First-principles data

| Formula | Space group | Case | Method | Remark | Result |
|---|---|---|---|---|---|
| ScIrGa2 | Cmcm | - | DFT-LDA | - | density of states within about 0.2 eV of the Fermi level 0.610 states/eV per atom |
| CaCd2GeSi | I4mm | keeping the CaAg2GeSi lattice | r2SCAN meta-GGA | - | density of states within about 0.2 eV of the Fermi level 0.356 states/eV per atom; Drude plasma energy (mean over directions) 4.396 eV; Drude plasma energy (in the basal plane) 4.275 eV; Drude plasma energy (along c) 4.629 eV; resistivity times mean free path, ρλ (mean over directions) 18.10 10⁻¹⁶ Ω m²; resistivity times mean free path, ρλ (in the basal plane) 20.89 10⁻¹⁶ Ω m² |
| Ca3Mg2Al | P4/mmm | - | SCAN | - | density of states within about 0.2 eV of the Fermi level 0.637 states/eV per atom |
| TiCuB | Cmcm | biaxially strained by -2.25% in the (001) plane, cell otherwise fixed | N12 | - | density of states within about 0.2 eV of the Fermi level 0.353 states/eV per atom; energy relative to the unstrained cell 16.43 meV/atom; mean in-plane stress, positive in tension -11.11 GPa |
| WAl3 | P4/mmm | - | WC | doubtful | density of states within about 0.2 eV of the Fermi level 0.494 states/eV per atom; mean Fermi velocity 5.795 10⁵ m/s |
| TiNb3C2N2 | I4/mmm | - | DFT (PBEsol) | - | density of states within about 0.2 eV of the Fermi level 0.394 states/eV per atom; shear modulus (Hill average) 198.2 GPa; Young's modulus (Hill average) 492.6 GPa; elastic constant C11 697.2 GPa; elastic constant C12 132.3 GPa; elastic constant C13 128.9 GPa |
| TiPtCuAl | F-43m | - | r2SCAN meta-GGA | - | density of states within about 0.2 eV of the Fermi level 0.365 states/eV per atom; mean Fermi velocity 2.746 10⁵ m/s; Drude plasma energy (mean over directions) 1.883 eV; resistivity times mean free path, ρλ (mean over directions) 33.80 10⁻¹⁶ Ω m² |
| LaCoNiB2 | I-4m2 | - | DFT (PBEsol) | - | density of states within about 0.2 eV of the Fermi level 0.443 states/eV per atom; shear modulus (Hill average) 84.47 GPa; Young's modulus (Hill average) 212.0 GPa; elastic constant C11 263.3 GPa; elastic constant C12 102.9 GPa; elastic constant C13 97.19 GPa |
| As3O4I | P4/mmm | - | r2SCAN meta-GGA | - | density of states within about 0.2 eV of the Fermi level 0.048 states/eV per atom |
| BaIn2 | P6/mmm | - | MS-B86bl | - | density of states within about 0.2 eV of the Fermi level 0.650 states/eV per atom; mean Fermi velocity 3.959 10⁵ m/s |
| NiCuAl | Cmcm | - | vdW-DF3-opt1 | - | density of states within about 0.2 eV of the Fermi level 0.287 states/eV per atom |
| Li3Tl | Fm-3m | at 3 GPa | DFT (PBEsol) | - | density of states within about 0.2 eV of the Fermi level 0.357 states/eV per atom; mean Fermi velocity 8.987 10⁵ m/s |
| BaPt2Zn2 | I4/mmm | - | HSE06 hybrid DFT | - | density of states within about 0.2 eV of the Fermi level 0.267 states/eV per atom |
| ordered In0.5Ga0.5Sb0.5P0.5 | P4/nmm | keeping the InGaSbAs lattice | BLYP | doubtful | density of states within about 0.2 eV of the Fermi level 0.370 states/eV per atom |
| CaInN | P4/nmm | keeping the SrInN lattice | optB86b-vdW | - | density of states within about 0.2 eV of the Fermi level 0.150 states/eV per atom |
| TaRh2Cu | Fm-3m | - | DFT (PBEsol) | - | density of states within about 0.2 eV of the Fermi level 0.250 states/eV per atom; mean Fermi velocity 4.749 10⁵ m/s; Drude plasma energy (mean over directions) 3.530 eV; resistivity times mean free path, ρλ (mean over directions) 21.94 10⁻¹⁶ Ω m² |
| BaHfBi2 | R-3m | +1% (0001) biaxial strain | LDA (VWN) | - | density of states within about 0.2 eV of the Fermi level 0.255 states/eV per atom; mean Fermi velocity 5.242 10⁵ m/s |
| ordered Sn0.125Ge0.625Si0.25 | R3m | - | WC | - | density of states within about 0.2 eV of the Fermi level 0.027 states/eV per atom |
| YNiRh | P-6m2 | - | r2SCAN meta-GGA | doubtful: the average over energy may be far from the value at the Fermi level itself, and can even change the other way | density of states within about 0.2 eV of the Fermi level 0.669 states/eV per atom |
| Pd3WS3Se2 | Cm | - | DFT (PBEsol) | doubtful: the average over energy may be far from the value at the Fermi level itself, and can even change the other way | density of states within about 0.2 eV of the Fermi level 0.443 states/eV per atom |
| LuSi | Cmcm | on the lattice of HfSi | DFT (PBEsol) | - | density of states within about 0.2 eV of the Fermi level 0.591 states/eV per atom |
| Pb2SiGe2 | Cm | - | BEEF-vdW | - | density of states within about 0.2 eV of the Fermi level 0.210 states/eV per atom |
| Y2SbTe | R3m | - | rSCAN | - | density of states within about 0.2 eV of the Fermi level 0.604 states/eV per atom; mean Fermi velocity 3.526 10⁵ m/s |
| Ba2N2I | C2/c | keeping the Ba2N2Br lattice | r²SCAN+SOC | - | density of states within about 0.2 eV of the Fermi level 0.429 states/eV per atom |